Relaxed structures from a DFT study of these cases:
- an O vacancy with added H near the interface of nitrided SiO2 on the polar faces of 4H-SiC
- an O vacancy near the interface of nitrided SiO2 on the polar faces of 4H-SiC

They can include metastable forms and reference structures, such as a clean host or a free molecule. Learned potentials proposed many of the starting structures, and made any amorphous part.

A periodic cell (C83H4N13O61Si122, charge -1), relaxed in HSE06:
283
Lattice="11.0972 0 0 -0.4268 11.089 0 -0.4669 -0.38 26.8402" pbc="T T T"
C 7.998 0.71 0.567
C 2.042 2.057 0.738
C 3.325 7.294 0.734
C 0.235 7.945 0.714
C 10.142 2.938 0.826
C 6.33 6.566 0.812
C 1.224 5.062 0.894
N 8.385 8.803 0.908
N 5.422 9.566 0.906
N 10.559 10.97 0.927
N 5.023 1.385 0.953
N 7.115 3.624 0.982
N 4.202 4.296 0.983
N 9.26 5.825 1.025
N 2.469 10.25 0.972
Si 9.742 1.134 1.33
Si 5.096 7.803 1.312
Si 10.049 9.281 1.314
Si 7.113 10.005 1.274
Si 1.593 0.319 1.389
Si 6.695 1.93 1.369
Si 3.783 2.609 1.38
Si 0.778 3.335 1.447
Si 8.781 4.148 1.445
Si 5.876 4.881 1.361
Si 2.966 5.521 1.441
Si 7.978 7.061 1.358
Si 2.023 8.546 1.36
Si 4.166 10.752 1.392
Si -0.162 6.251 1.494
C 9.695 1.138 3.234
C 4.989 7.802 3.25
C 10.14 9.243 3.229
C 7.141 10.037 3.207
C 1.591 0.383 3.275
C 6.722 1.866 3.26
C 3.724 2.6 3.277
C 0.758 3.338 3.313
C 8.843 4.095 3.316
C 5.864 4.833 3.29
C 2.895 5.571 3.313
C -0.108 6.293 3.344
C 8.004 7.069 3.284
C 2.006 8.504 3.256
C 4.152 10.744 3.279
Si 6.289 0.148 3.888
Si 3.302 0.88 3.903
Si 0.311 1.609 3.896
Si 8.417 2.363 3.897
Si 5.442 3.114 3.894
Si 2.468 3.84 3.921
Si 10.555 4.567 3.932
Si 7.557 5.347 3.909
Si 4.606 6.075 3.904
Si 1.605 6.792 3.919
Si 9.692 7.542 3.911
Si 6.709 8.295 3.864
Si 3.723 9.014 3.89
Si 0.733 9.74 3.886
Si 8.847 10.488 3.854
C 6.285 0.144 5.794
C 3.299 0.882 5.801
C 0.309 1.613 5.79
C 8.421 2.356 5.794
C 5.442 3.1 5.795
C 2.457 3.84 5.809
C 10.558 4.574 5.814
C 7.565 5.331 5.805
C 4.59 6.068 5.803
C 1.598 6.797 5.813
C 9.7 7.544 5.806
C 6.707 8.289 5.783
C 3.715 9.016 5.799
C 0.736 9.742 5.787
C 8.846 10.485 5.766
Si 1.591 0.376 6.399
Si 9.697 1.115 6.394
Si 6.714 1.867 6.414
Si 3.739 2.608 6.41
Si 0.745 3.341 6.409
Si 8.839 4.092 6.402
Si 5.862 4.83 6.415
Si 2.888 5.57 6.414
Si -0.119 6.311 6.41
Si 7.988 7.055 6.414
Si 5.004 7.79 6.415
Si 2.016 8.52 6.428
Si 10.126 9.262 6.413
Si 7.137 10.002 6.405
Si 4.149 10.737 6.417
C 1.591 0.37 8.284
C 9.697 1.109 8.277
C 6.713 1.869 8.31
C 3.741 2.61 8.294
C 0.744 3.342 8.296
C 8.834 4.095 8.281
C 5.856 4.827 8.313
C 2.886 5.568 8.299
C -0.126 6.314 8.293
C 7.989 7.05 8.316
C 5 7.783 8.315
C 2.011 8.516 8.33
C 10.126 9.266 8.312
C 7.134 10 8.306
C 4.147 10.734 8.319
Si -0.11 -0.1 8.932
Si 7.993 0.635 8.929
Si 5.005 1.373 8.936
Si 2.043 2.084 8.883
Si 10.098 2.844 8.861
Si 7.138 3.599 8.931
Si 4.152 4.333 8.944
Si 1.171 5.102 8.887
Si 9.274 5.81 8.928
Si 6.279 6.552 8.94
Si 8.418 8.777 8.935
Si 5.427 9.5 8.943
Si 3.295 7.285 8.954
Si 0.298 8.027 8.95
Si 2.436 10.24 8.953
C 2.051 2.072 10.747
C 10.089 2.84 10.713
C -0.105 -0.092 10.84
C 7.993 0.638 10.83
C 4.997 1.371 10.834
C 7.143 3.603 10.829
C 1.171 5.114 10.752
C 9.277 5.805 10.834
C 6.28 6.55 10.84
C 8.419 8.784 10.833
C 5.419 9.488 10.847
C 4.152 4.334 10.857
C 3.284 7.275 10.865
C 0.283 8.022 10.862
C 2.427 10.233 10.867
Si 0.737 3.339 11.137
Si 9.713 1.149 11.431
Si 6.705 1.878 11.434
Si 8.87 4.068 11.433
Si 7.995 7.052 11.431
Si 7.124 10.004 11.447
Si 1.594 0.399 11.497
Si 3.71 2.606 11.455
Si 5.87 4.827 11.473
Si 2.85 5.545 11.487
Si -0.117 6.281 11.485
Si 4.99 7.755 11.49
Si 1.988 8.499 11.483
Si 10.121 9.285 11.472
Si 4.144 10.73 11.455
C 0.737 3.333 12.862
C 9.73 1.175 13.332
C 6.687 1.889 13.304
C 8.001 7.063 13.298
C 7.113 10.013 13.334
C 4.139 10.713 13.347
C 3.691 2.617 13.366
C 8.906 4.054 13.356
C 5.909 4.835 13.39
C 2.827 5.505 13.429
C -0.128 6.255 13.442
C 4.97 7.724 13.415
C 1.968 8.487 13.372
C 10.113 9.316 13.385
C 1.593 0.42 13.488
Si 6.258 0.164 13.932
Si 0.361 1.844 13.885
Si 8.409 2.361 13.92
Si 2.213 3.738 13.877
Si -0.37 4.385 13.89
Si 7.667 5.336 13.918
Si 3.684 8.985 13.926
Si 8.805 10.559 13.938
Si 3.336 0.892 13.991
Si 5.425 3.131 13.982
Si 9.678 7.587 13.955
Si 6.702 8.268 13.962
Si 4.556 5.963 14.054
Si 1.566 6.733 14.08
Si 0.718 9.746 14.064
C 0.737 3.302 15.176
H 6.717 8.267 15.443
O 7.951 5.463 15.534
O 3.48 8.94 15.549
O 3.64 0.973 15.614
O 8.389 2.191 15.56
O 8.551 10.742 15.575
N 6.302 0.411 15.675
N 5.381 3.104 15.746
O 4.559 5.672 15.697
N 9.499 7.784 15.671
N 0.732 9.429 15.812
N 1.624 6.796 15.861
Si 7.92 0.756 16.182
Si 5.058 1.464 16.27
H 0.721 3.274 16.263
Si 2.124 8.437 16.282
Si 8.982 6.328 16.43
Si 5.02 4.491 16.733
O 10.352 5.451 16.694
Si -0.622 8.782 16.696
Si 0.601 6.262 17.177
O 6.119 5.171 17.728
O 0.021 7.687 17.719
O 7.904 0.862 17.762
O 3.924 3.916 17.827
O 8.218 6.76 17.758
O 2.576 8.424 17.811
O 9.783 9.701 17.833
O 4.893 1.495 17.882
Si 6.876 6.344 18.543
O 1.132 5.659 18.609
Si 3.984 2.559 18.725
O 5.956 7.668 18.706
O 0.254 0.669 18.846
O 2.496 1.974 18.929
Si 10 10.476 19.231
Si 7.605 0.374 19.263
Si 2.447 8.851 19.346
O 6.012 10.332 19.307
O 2.043 10.415 19.357
Si 1.706 0.738 19.564
Si 5.519 8.836 19.744
O 8.977 -0.268 19.775
O 7.435 5.824 19.96
Si 0.66 6.373 20.031
O 3.927 8.776 19.974
O 7.395 1.718 20.127
O 10.122 6.191 20.141
O 1.406 7.837 20.076
O 4.618 2.723 20.186
O -0.388 9.836 20.578
Si 8.787 5.507 20.798
O 8.87 3.875 20.893
O 1.43 0.871 21.165
O 6.192 8.462 21.151
Si 7.866 2.683 21.353
O 1.178 5.67 21.394
Si 5.08 2.523 21.716
Si 0.211 10.698 21.845
O 6.475 3.339 21.896
O 5.452 1.005 22.152
O 7.662 10.335 22.187
O 8.581 6.104 22.273
H 4.587 5.779 22.391
O 8.585 1.792 22.497
Si 6.614 9.165 22.527
O 3.868 2.954 22.669
O 10.531 0.095 22.777
O 1.259 9.926 22.808
Si 8.965 0.305 23.022
Si 1.263 5.731 23.005
O 5.351 9.796 23.294
O 1.764 4.277 23.462
O 2.303 6.848 23.506
O 7.273 8.066 23.451
Si 5.299 0.214 23.562
Si 7.776 6.558 23.591
Si 4.982 5.784 23.811
O -0.112 6.079 23.756
O 3.738 0.197 23.885
O 6.566 5.548 23.892
Si 3.113 3.561 23.959
Si 2.051 10.334 24.175
O 4.607 7.221 24.483
O 8.615 -0.004 24.582
O 4.171 4.605 24.591
O 6.155 0.868 24.785
Si 3.042 7.482 24.797
O 8.71 6.61 24.878
O 2.611 9.02 24.897
O 2.617 2.49 25.05
O 1.521 0.094 25.152
O -0.055 2.129 25.237
Si 10.167 6.039 25.152
O 8.294 2.349 25.359
Si 7.611 0.861 25.541
O 9.986 4.455 25.48
Si 1.417 1.617 25.712
Si 9.745 2.898 25.855
O 2.648 6.717 26.159
O -0.214 7.116 26.161
H 0.798 4.682 26.646

A periodic cell (C83H4N13O61Si122, net moment 1 μB), relaxed in HSE06:
283
Lattice="11.0972 0 0 -0.4268 11.089 0 -0.4669 -0.38 26.8402" pbc="T T T"
C 8.007 0.738 0.511
C 6.262 6.478 0.555
C 2.017 2.059 0.731
C 3.272 7.282 0.706
C 0.243 7.94 0.71
C 10.134 2.947 0.774
N 8.383 8.754 0.78
N 5.356 9.532 0.845
N 4.969 1.392 0.912
C 1.2 5.051 0.867
N 10.55 10.965 0.892
N 7.079 3.591 0.954
N 4.159 4.278 0.996
N 9.237 5.788 0.974
N 2.443 10.246 0.96
Si 9.73 1.14 1.286
Si 7.974 6.965 1.306
Si 5.014 7.82 1.262
Si 10.111 9.297 1.315
Si 6.927 10.191 1.318
Si 1.583 0.321 1.368
Si 6.654 1.853 1.362
Si 3.739 2.588 1.377
Si 0.756 3.326 1.432
Si 8.76 4.099 1.419
Si 5.823 4.769 1.376
Si 2.926 5.512 1.438
Si 2.006 8.554 1.368
Si 4.151 10.77 1.383
Si -0.173 6.236 1.468
C 9.675 1.133 3.197
C 6.701 1.868 3.247
C 7.943 7.049 3.191
C 4.98 7.774 3.181
C 1.984 8.495 3.248
C 10.103 9.23 3.193
C 7.132 10.016 3.186
C 1.565 0.377 3.253
C 3.701 2.589 3.267
C 0.734 3.331 3.295
C 8.821 4.081 3.284
C 5.84 4.839 3.256
C 2.862 5.564 3.299
C -0.141 6.282 3.311
C 4.127 10.732 3.26
Si 6.266 0.146 3.844
Si 6.685 8.29 3.834
Si 8.826 10.487 3.835
Si 3.277 0.867 3.896
Si 0.288 1.602 3.881
Si 8.393 2.352 3.88
Si 5.419 3.099 3.882
Si 2.442 3.827 3.914
Si 10.531 4.554 3.914
Si 7.536 5.32 3.884
Si 4.571 6.065 3.888
Si 1.574 6.785 3.909
Si 9.656 7.527 3.868
Si 3.702 9.008 3.864
Si 0.713 9.738 3.87
C 6.684 8.279 5.746
C 8.825 10.482 5.739
C 6.265 0.139 5.764
C 3.278 0.873 5.787
C 0.288 1.607 5.772
C 8.403 2.35 5.773
C 5.421 3.1 5.774
C 2.434 3.834 5.795
C 10.535 4.567 5.792
C 7.544 5.327 5.772
C 4.568 6.063 5.778
C 1.571 6.79 5.794
C 9.664 7.535 5.761
C 3.702 9.002 5.769
C 0.71 9.734 5.764
Si 1.569 0.37 6.389
Si 9.678 1.11 6.383
Si 6.694 1.859 6.398
Si 3.718 2.602 6.401
Si 0.723 3.335 6.399
Si 8.818 4.085 6.388
Si 5.84 4.826 6.404
Si 2.864 5.563 6.404
Si -0.146 6.304 6.393
Si 7.962 7.049 6.398
Si 4.984 7.783 6.404
Si 1.996 8.513 6.412
Si 10.1 9.256 6.393
Si 7.114 10 6.385
Si 4.135 10.73 6.401
C 1.573 0.365 8.27
C 9.678 1.105 8.263
C 6.694 1.865 8.292
C 3.724 2.606 8.281
C 0.725 3.339 8.282
C 8.813 4.092 8.263
C 5.838 4.824 8.296
C 2.868 5.565 8.284
C -0.147 6.312 8.272
C 7.969 7.046 8.294
C 4.983 7.778 8.299
C 1.995 8.513 8.311
C 10.106 9.259 8.289
C 7.115 9.995 8.284
C 4.129 10.728 8.302
Si -0.128 -0.105 8.921
Si 7.973 0.631 8.918
Si 4.987 1.368 8.928
Si 2.025 2.08 8.876
Si 10.08 2.84 8.851
Si 7.119 3.594 8.921
Si 4.134 4.33 8.938
Si 1.153 5.1 8.877
Si 9.255 5.807 8.918
Si 6.261 6.548 8.932
Si 3.278 7.281 8.946
Si 0.28 8.024 8.938
Si 8.399 8.774 8.924
Si 5.409 9.497 8.934
Si 2.42 10.237 8.945
C 2.037 2.07 10.738
C 10.075 2.84 10.701
C 1.157 5.114 10.741
C -0.118 -0.095 10.828
C 7.977 0.637 10.817
C 4.982 1.369 10.826
C 7.128 3.601 10.819
C 9.262 5.805 10.822
C 6.266 6.548 10.83
C 0.269 8.021 10.849
C 8.404 8.783 10.82
C 5.403 9.487 10.837
C 4.138 4.332 10.851
C 3.27 7.273 10.856
C 2.414 10.231 10.859
Si 0.723 3.339 11.13
Si 9.699 1.147 11.42
Si 6.689 1.877 11.431
Si 8.855 4.068 11.425
Si 7.982 7.052 11.426
Si 7.108 10.004 11.442
Si 1.581 0.398 11.495
Si 3.696 2.603 11.456
Si 5.857 4.826 11.472
Si 2.836 5.545 11.488
Si -0.13 6.28 11.481
Si 4.976 7.754 11.486
Si 1.974 8.497 11.481
Si 10.108 9.283 11.465
Si 4.13 10.729 11.456
C 0.727 3.334 12.855
C 9.718 1.175 13.319
C 6.674 1.891 13.303
C 8.895 4.055 13.344
C 7.992 7.066 13.293
C 7.099 10.017 13.33
C 3.681 2.618 13.369
C 5.901 4.838 13.39
C 2.819 5.506 13.435
C -0.138 6.256 13.44
C 4.96 7.726 13.41
C 1.956 8.485 13.371
C 10.103 9.316 13.376
C 4.127 10.716 13.351
C 1.585 0.422 13.488
Si 6.245 0.17 13.943
Si 0.349 1.844 13.878
Si 8.4 2.362 13.911
Si 2.201 3.738 13.877
Si -0.382 4.385 13.884
Si 7.662 5.339 13.918
Si 3.673 8.985 13.926
Si 8.794 10.559 13.928
Si 3.329 0.896 14.009
Si 5.414 3.135 13.99
Si 9.669 7.59 13.956
Si 6.691 8.271 13.958
Si 4.551 5.966 14.062
Si 1.555 6.732 14.092
Si 0.708 9.747 14.063
C 0.721 3.3 15.169
H 6.708 8.269 15.439
O 7.968 5.465 15.531
O 3.644 0.986 15.635
O 8.388 2.194 15.55
O 3.473 8.941 15.55
O 8.546 10.741 15.563
N 6.294 0.427 15.689
O 4.578 5.69 15.709
N 9.501 7.787 15.674
N 5.372 3.12 15.756
N 0.725 9.433 15.81
N 1.619 6.799 15.88
Si 7.922 0.759 16.175
Si 5.056 1.487 16.305
H 0.702 3.272 16.256
Si 2.116 8.444 16.287
Si 9.002 6.322 16.431
O 10.371 5.449 16.705
Si -0.626 8.792 16.704
Si 5.039 4.51 16.751
Si 0.6 6.274 17.213
O 6.167 5.158 17.74
O 0.008 7.699 17.737
O 7.939 0.855 17.755
O 8.266 6.743 17.777
O 2.556 8.443 17.819
O 9.8 9.731 17.844
O 4.923 1.558 17.93
O 3.95 3.961 17.868
Si 6.931 6.32 18.565
O 1.106 5.677 18.665
O 6.006 7.642 18.714
Si 4.025 2.625 18.798
O 0.309 0.683 18.869
O 2.551 2.002 19.001
Si 10.038 10.499 19.244
Si 7.639 0.374 19.252
O 6.061 10.317 19.302
Si 2.469 8.862 19.358
O 2.092 10.431 19.398
Si 1.755 0.755 19.601
Si 5.554 8.822 19.726
O 9.019 -0.225 19.801
O 3.963 8.764 19.949
O 7.511 5.805 19.983
O 7.403 1.725 20.105
Si 0.718 6.378 20.117
O 1.434 7.856 20.113
O 4.603 2.87 20.29
O 10.187 6.201 20.372
O -0.356 9.847 20.593
O 8.986 3.829 20.884
Si 8.814 5.458 20.883
O 6.206 8.444 21.142
O 1.467 0.875 21.203
Si 7.95 2.654 21.323
O 1.374 5.685 21.442
Si 5.179 2.684 21.793
O 6.625 3.406 21.888
Si 0.261 10.688 21.863
O 5.465 1.125 22.152
O 7.779 10.186 22.234
O 8.413 5.897 22.395
O 8.615 1.702 22.452
Si 6.61 9.124 22.525
O 10.594 0.065 22.826
O 1.315 9.915 22.827
O 4.204 3.247 22.938
Si 9.019 0.24 23.017
Si 1.526 5.843 23.042
O 5.379 9.868 23.244
Si 5.33 0.287 23.528
O 2.597 6.982 23.466
O 7.087 7.954 23.483
O 2.078 4.479 23.671
Si 7.748 6.524 23.714
O 0.118 6.179 23.761
O 3.771 0.263 23.855
Si 3.386 3.738 24.237
Si 2.108 10.381 24.172
O 6.683 5.598 24.509
O 8.64 -0.005 24.587
O 6.189 0.921 24.762
O 8.899 6.848 24.784
Si 3.148 7.561 24.868
O 2.712 9.101 24.936
O 4.743 7.298 25.007
O 1.572 0.17 25.124
O 2.742 2.559 25.143
O 4.365 4.677 25.137
Si 10.292 6.124 25.082
O 0.031 2.257 25.208
O 8.345 2.394 25.293
O 9.974 4.548 25.402
Si 7.647 0.912 25.5
Si 5.416 5.88 25.481
Si 1.484 1.688 25.697
Si 9.785 2.971 25.796
O 2.53 6.745 26.136
O -0.154 7.162 26.165
H 0.789 4.67 26.618
H 7.932 8.37 26.593
